Simulation summary

At the DFT (LDA) level, InGaSb2 (Pmn21) (remark: doubtful: it includes the strain energy of another functional's geometry) shows an enthalpy of formation of -0.11 eV per atom.
According to MS0, Sc2Zr2Fe2SiGe3 (Cm) (remark: doubtful: it includes the strain energy of another functional's geometry) has an enthalpy of formation of -0.71 eV per atom.
According to PET-MAD-S 1.6 (machine-learned potential), Y2Ga6As3N5 (Amm2) has an enthalpy of formation of -0.59 eV per atom.
At the PET-OMat-S (machine-learned potential) level, SrMgC4 (C2/m) shows an enthalpy of formation of 0.15 eV per atom.